We ran HSE06-D3(BJ)//r2SCAN+rVV10 on the reaction AlCl3(g) + NH2* → NH(AlCl2)* + HCl(g) (exchange with a surface group; the two bonds swap partners) at a surface In atom on otherwise clean InN(10-10) surface (co-adsorbed H on an adjacent N, slab supercell with 1.61 nm² surface area per side) (remark: not checked against measurements; other bonds change too; the surface rearranged as it relaxed) and found that its ΔE_rxn from the separated reactants to the separated products is -1.86 eV, its ΔE_rxn from the separated reactants to the adsorbed products, prior to desorption is -2.79 eV and its energy of desorption of the gaseous product is 0.92 eV.
We ran r2SCAN+rVV10 on the reaction Zn-O + HF → Zn-F + H-O of one molecule with one Zn-O bond in amorphous Zn2SiO4 (at one 2.09 Å bond picked as typical, with the attacked Zn bonded to 4 O, and the leaving O to 1 Si and 3 Zn at angles of 89°, 104° and 121° to the bond) (remark: this method missed its lab check on reaction energies; a learned potential made the glass; other bonds change too; the search is unsure in glasses with a metal; the molecule falls apart with no barrier) and found that its ΔEr with respect to the isolated gas molecule and the empty glass host (exothermic if < 0) is 0.32 eV.
When the reaction Al(C2H5)2(Cp)* → Al(C2H5)2* + (Cp)* on Al/Cu-terminated η2-CuAl(001) (axes b < c < a) is calculated with optB88-vdW//rev-vdW-DF2 (remark: this method puts whole depositions too far uphill; an adsorbate's ring lies on the surface, and has nearly left its metal), the reaction energy E_rxn, non-interacting separate adsorbates is -0.30 eV.
We ran optB88-vdW//rev-vdW-DF2 on the reaction CH2C* → CHC* + H* on Al-terminated NiAl(100) (remark: not checked against measurements) and found that its reaction energy E_rxn, non-interacting separate adsorbates is -0.11 eV.